Calculated properties

r2SCAN on HSE06 geometries predicts that the (Si_N–H_i) defect complex in beta-trisilicon tetranitride (charge -1, spin 1/2, on the N site with 3 Si at a mean 1.74 Å, about C1 symmetry, nucleus: Si with 3 N at 1.77 to 1.78 Å and 1 Si at 2.22 Å, 2.22 Å from the atom with the most spin) (remark: this charge is never the stable one) has a ∫(ρ↑ − ρ↓) dV over the atom's Voronoi cell of 0.203 electrons.

a collision-limit estimate on r2SCAN-D4//PBE0-D3(BJ) predicts that the gas-phase reaction CrF4 → CrF3 + F (remark: not checked against measurements) has a log10 of the upper limit to the high-pressure-limit rate constant (s⁻¹) at 200 °C of -29.2, a log10 of the upper limit to the high-pressure-limit rate constant (s⁻¹) at 300 °C of -21.1 and a log10 of the upper limit to the high-pressure-limit rate constant (s⁻¹) at 400 °C of -15.3.